Task: estimate the DFT-HSE06 result for neutral interstitial vanadium in VMnMgP2O8F2 (space group P-1, #2) (30-atom cell).
Answer: calculated E_LUMO − E_HOMO 1.681 eV, total magnetic moment per cell 17 Bohr magnetons and largest atomic spin magnetic moment 4.601 Bohr magnetons

Q: What does DFT-PBEsol give for Ni5RuTa2 (space group Cmmm, #65)?
A: The K0 is 254 GPa.

Task: estimate the DFT-HSE06 result for Zn3Ag3Mg (space group P63/m, #176) (remark: doubtful: it includes the strain energy of another functional's geometry).
Answer: ΔHf -0.10 eV/atom

Q: What does DFT-r2SCAN give for the (110) surface of Sr2AgBi (space group Fm-3m) (5.6 Å film)?
A: The ionization energy is 2.94 eV.

Task: estimate the DFT-r2SCAN result for a neutral interstitial He atom (He(i)) in TiMg2SiN4 (space group Pmn21, #31) (32-atom cell, from the pure elements).
Answer: energy of formation 1.38 eV

Task: estimate the DFT-r2SCAN result for the (010) facet of Co2NbB2 (space group Cmc21, #36) (4.7 Å film).
Answer: WF 4.51 eV

Q: What does r²SCAN+D4 give for Ga5AlAs2Sb4 (space group Pmm2)?
A: The calculated widest band gap in the vicinity of the Fermi level is 0.660 eV and the calculated E_LUMO − E_HOMO is 0.660 eV.

Q: What does SOGGA11 give for a neutral Hf vacancy in HfZrTi2As2 (space group I4mm) (30-atom cell, from the pure elements) (remark: doubtful: it includes the strain energy of another functional's geometry)?
A: The energy of formation is 2.78 eV.

Q: What does DFT-HSE06 give for Pt substituting for Pd (site 2 of 3) in Pd3Cu3In2 (space group Pmmm) (1 in 12)?
A: The substitution energy E_sub is -0.01 eV.

Q: What does DFT (LDA) give for the (100) facet of TiZr2Si2 (space group P4/mbm, #127) (13.6 Å film)?
A: The WF is 3.74 eV.

Task: estimate the DFT-r2SCAN result for Sc6YSe7S (space group P1, #1) (close pair).
Answer: density of states within about 0.4 eV of the Fermi energy 0.436 states/eV per atom and pairwise interaction energy ΔE_int (positive = repulsive) 0.264 eV

Task: estimate the DFT-HSE06 result for a neutral W monovacancy (V(W)) (6-fold site) in AlWNb2C2 (space group P3m1, #156) (48-atom cell).
Answer: density of states within about 0.4 eV of the Fermi energy 0.276 states/eV per atom

Task: estimate the DFT-PBEsol result for Al3Ni2CoZrHf2 (space group Amm2, #38).
Answer: ΔHf -0.62 eV/atom

Task: estimate the DFT-HSE06 result for a neutral O interstitial in Ca3CuIn3Si2 (space group P31m) (27-atom cell).
Answer: density of states within about 0.4 eV of the Fermi energy 0.223 states/eV per atom

Task: estimate the DFT-PBEsol result for FeNb2Ta3 (space group Cmmm, #65).
Answer: ΔHf -0.01 eV/atom

Q: What does PET-MAD-S 1.6 (machine-learned potential) give for ordered Mg2.5Cd0.5Y4Ag (space group I4/mmm, #139)?
A: The volume is 26.4 Å^3/atom.

Task: estimate the HSE12s result for the (10-10) facet of HfCaN2 (space group R-3m, #166) (9.4 Å film).
Answer: calculated band-gap energy 0.00 eV

Task: estimate the DFT-PBEsol result for LaBaTe2 (space group R3m, #160).
Answer: density of states within about 0.4 eV of the Fermi energy 0.555 states/eV per atom

Q: What does DFT-r2SCAN give for the (110) surface of TaNb2Mn3 (space group P4/mmm) (4.3 Å film)?
A: The average nearest-neighbor distance ⟨dNN⟩ is 2.591 angstrom, the film thickness measured between the outermost atomic centers is 2.469 angstrom and the shortest nearest-neighbor distance is 2.570 angstrom.

Task: estimate the DFT-r2SCAN result for a substitutional Cl impurity at the S site (Cl(S)) (site 3 of 3) in ZnHg5S3Se3 (space group P3m1, #156) (1 in 9).
Answer: a 4.228 angstrom, unit cell dimension c 21.01 angstrom, mean dopant-site bond length (CN = 4) 2.898 angstrom and volumetric strain based on volume per atom 1.824 %

Q: What does r²SCAN+rVV10 give for TiTaPtAl3 (space group Amm2)?
A: The density of states within about 0.4 eV of the Fermi energy is 0.444 states/eV per atom.

Task: estimate the HSE06+D3 result for Y2CBr2 (space group C2/m, #12).
Answer: a 3.741 angstrom, unit cell dimension c 29.66 angstrom, D_calc 4.845 g/cm3, average nearest-neighbor distance ⟨dNN⟩ 2.674 angstrom and average distance between Br and its 3 nearest neighbours 2.886 angstrom

Q: What does DFT-r2SCAN give for W substituting for Si in MgCu2SiSe4 (space group Pmn21) (25% W)?
A: The total magnetic moment per cell is 2 Bohr magnetons and the largest atomic spin magnetic moment is 1.243 Bohr magnetons.

Task: estimate the PET-OMat-S (machine-learned potential) result for ordered Zn0.75Cd0.25SiAs2 (space group C2, #5).
Answer: volume 22.9 Å^3/atom

Task: estimate the r²SCAN+rVV10 result for a substitutional Pt impurity at the Pd site (Pt(Pd)) in Co3PdSiGe3 (space group Cm, #8) (1 in 4).
Answer: density of states within about 0.4 eV of the Fermi energy 0.508 states/eV per atom

Q: What does DFT-PBEsol give for neutral antisite Si on the Zn sublattice (Si(Zn)) in Zn4SrSi3 (space group P4/mmm, #123) (32-atom cell, from the pure elements)?
A: The energy of formation is 0.74 eV.

Task: estimate the DFT-r2SCAN result for the (11-20) facet of CuSrGe (space group P-6m2, #187) (10.4 Å film).
Answer: density of states within about 0.2 eV of the Fermi energy 0.648 states/eV per atom

Task: estimate the SevenNet-l3i5 (machine-learned potential) result for a substitutional Al impurity at the Mn site (Al(Mn)) in β-MnNi (1 in 16).
Answer: substitution energy E_sub -1.05 eV

Task: estimate the r²SCAN+SOC result for CuBaPS4 (space group I-4, #82).
Answer: calculated band-gap energy 2.43 eV

Task: estimate the DFT-HSE06 result for a neutral interstitial H atom (H(i)) in CoLiRb2Cl6 (space group P-3m1, #164) (30-atom cell) (remark: doubtful).
Answer: calculated widest band gap in the vicinity of the Fermi level 1.174 eV

Task: estimate the DFT-r2SCAN result for the (101) surface of Hf3Ru2Pd (space group P4/mmm) (12.1 Å film).
Answer: density of states within about 0.2 eV of the Fermi energy 0.621 states/eV per atom

Q: What does DFT-PBEsol give for Cd substituting for Al in LuAlB2O6 (space group R-3) (1 in 4)?
A: The total magnetic moment per cell is 1 Bohr magnetons and the largest atomic spin magnetic moment is 0.097 Bohr magnetons.